* C2H10Cr2N2O7 (#15): r2SCAN+U+rVV10 shifted to the HSE06 gap n(0) 1.92, high-frequency relative permittivity 3.68, refractive index at 589 nm 1.98, long-wavelength Δn 0.095, birefringence at a wavelength of 589 nm 0.104, Abbe number 20
* SrP7 (P21/c): r2SCAN shifted to the HSE06 gap n(0) 3.04, high-frequency relative permittivity 9.26, refractive index at 589 nm 3.70, long-wavelength Δn 0.394, birefringence at a wavelength of 589 nm 0.853, photon energy hν at the 1 per micron onset of direct absorption 2.05 eV
* Cu6Zn3As4S12 (P1): r2SCAN shifted to the HSE06 gap n(0) 2.92, high-frequency relative permittivity 8.52, refractive index at 589 nm 3.36, long-wavelength Δn 0.041, birefringence at a wavelength of 589 nm 0.226, photon energy hν at the 1 per micron onset of direct absorption 1.77 eV
* Na2Sc(CO3)(PO4) (#11): r2SCAN shifted to the HSE06 gap n(0) 1.57, high-frequency relative permittivity 2.45, refractive index at 589 nm 1.58, long-wavelength Δn 0.085, birefringence at a wavelength of 589 nm 0.089, Abbe number 60
* In2HfI6 (#148): r2SCAN+rVV10 shifted to the HSE06 gap n(0) 2.46, high-frequency relative permittivity 6.06, refractive index at 589 nm 2.81, long-wavelength Δn 0.201, birefringence at a wavelength of 589 nm 0.426, photon energy hν at the 1 per micron onset of direct absorption 2.57 eV
* K2RuBr6 (C2/m): r2SCAN+rVV10 shifted to the HSE06 gap n(0) 2.17, high-frequency relative permittivity 4.72, refractive index at 589 nm 2.47, long-wavelength Δn 0.132, birefringence at a wavelength of 589 nm 0.344, photon energy hν at the 1 per micron onset of direct absorption 2.44 eV
* La3Ga3Al2SnO14 (#150): r2SCAN shifted to the HSE06 gap n(0) 1.85, high-frequency relative permittivity 3.43, refractive index at 589 nm 1.88, long-wavelength Δn 0.000, birefringence at a wavelength of 589 nm 0.001, Abbe number 47
* ordered AgBiSe0.5S1.5 (#44): r2SCAN shifted to the HSE06 gap n(0) 4.80, high-frequency relative permittivity 23.0, refractive index at 589 nm 3.99, long-wavelength Δn 1.649, birefringence at a wavelength of 589 nm 0.598, photon energy hν at the 1 per micron onset of direct absorption 0.67 eV
* C16H10Br2O3 (#2): r2SCAN+rVV10 shifted to the HSE06 gap n(0) 1.86, high-frequency relative permittivity 3.47, refractive index at 589 nm 1.96, long-wavelength Δn 0.378, birefringence at a wavelength of 589 nm 0.505, Abbe number 10
* C11H16O5 (P-1): r2SCAN+rVV10 shifted to the HSE06 gap n(0) 1.59, high-frequency relative permittivity 2.53, refractive index at 589 nm 1.60, long-wavelength Δn 0.072, birefringence at a wavelength of 589 nm 0.075, Abbe number 66
* C4H12ClP (#186): r2SCAN+rVV10 shifted to the HSE06 gap n(0) 1.57, high-frequency relative permittivity 2.47, refractive index at 589 nm 1.59, long-wavelength Δn 0.009, birefringence at a wavelength of 589 nm 0.010, Abbe number 53
* K2CdVCl6 (Fm-3m): r2SCAN+U+rVV10 shifted to the HSE06 gap n(0) 1.73, high-frequency relative permittivity 2.99, refractive index at 589 nm 1.76, Abbe number 39, photon energy hν at the 1 per micron onset of direct absorption 5.38 eV, calculated offset of the absorption onset above the band gap 2.44 eV
* CLYC (CLYC): r2SCAN+rVV10 shifted to the HSE06 gap n(0) 1.72, high-frequency relative permittivity 2.95, refractive index at 589 nm 1.74, Abbe number 45, photon energy hν at the 1 per micron onset of direct absorption 6.50 eV, calculated offset of the absorption onset above the band gap 0.17 eV; vs experiment: refractive index 1.81 (at 305 nm)
* SrLaAgTe3 (Cmcm): r2SCAN+rVV10 shifted to the HSE06 gap n(0) 2.80, high-frequency relative permittivity 7.85, refractive index at 589 nm 3.23, long-wavelength Δn 0.025, birefringence at a wavelength of 589 nm 0.117, photon energy hν at the 1 per micron onset of direct absorption 2.02 eV
* Ba2Ti7O16 (#148): r2SCAN shifted to the HSE06 gap n(0) 2.38, high-frequency relative permittivity 5.69, refractive index at 589 nm 2.49, long-wavelength Δn 0.113, birefringence at a wavelength of 589 nm 0.128, Abbe number 19
* C8H7CuF3N4O4S (#9): r2SCAN+rVV10 shifted to the HSE06 gap n(0) 1.64, high-frequency relative permittivity 2.69, refractive index at 589 nm 1.66, long-wavelength Δn 0.083, birefringence at a wavelength of 589 nm 0.084, Abbe number 42
* ordered RaTe0.5Se0.5 (#166): r2SCAN shifted to the HSE06 gap + spin-orbit coupling n(0) 2.23, high-frequency relative permittivity 4.98, refractive index at 589 nm 2.40, long-wavelength Δn 0.007, birefringence at a wavelength of 589 nm 0.005, photon energy hν at the 1 per micron onset of direct absorption 2.59 eV
* TlNpBr6 (#12): r2SCAN+rVV10 shifted to the HSE06 gap n(0) 2.16, high-frequency relative permittivity 4.68, refractive index at 589 nm 2.49, long-wavelength Δn 0.120, birefringence at a wavelength of 589 nm 0.302, photon energy hν at the 1 per micron onset of direct absorption 2.22 eV
* CuAl5Se8 (#5): r2SCAN shifted to the HSE06 gap n(0) 2.39, high-frequency relative permittivity 5.72, refractive index at 589 nm 2.53, long-wavelength Δn 0.009, birefringence at a wavelength of 589 nm 0.017, photon energy hν at the 1 per micron onset of direct absorption 2.66 eV
* Mn(SeO4)2 (C2/m): r2SCAN+rVV10 shifted to the HSE06 gap n(0) 2.02, high-frequency relative permittivity 4.08, refractive index at 589 nm 2.11, long-wavelength Δn 0.359, birefringence at a wavelength of 589 nm 0.411, Abbe number 14
* K4GdNp3O12 (#229): r2SCAN shifted to the HSE06 gap n(0) 2.06, high-frequency relative permittivity 4.24, refractive index at 589 nm 2.15, photon energy hν at the 1 per micron onset of direct absorption 2.70 eV, calculated offset of the absorption onset above the band gap 0.05 eV, photon energy hν at the 10 per micron onset of direct absorption 3.02 eV
* B3N3H3F3 (#167): r2SCAN+rVV10 shifted to the HSE06 gap n(0) 1.52, high-frequency relative permittivity 2.31, refractive index at 589 nm 1.53, long-wavelength Δn 0.114, birefringence at a wavelength of 589 nm 0.118, Abbe number 64
* C5H7N3OS2 (#2): r2SCAN+rVV10 shifted to the HSE06 gap n(0) 1.86, high-frequency relative permittivity 3.46, refractive index at 589 nm 1.92, long-wavelength Δn 0.446, birefringence at a wavelength of 589 nm 0.518, Abbe number 20
* Tl2PmYSe4 (#10): r2SCAN+rVV10 shifted to the HSE06 gap n(0) 2.72, high-frequency relative permittivity 7.41, refractive index at 589 nm 2.98, long-wavelength Δn 0.076, birefringence at a wavelength of 589 nm 0.099, photon energy hν at the 1 per micron onset of direct absorption 2.77 eV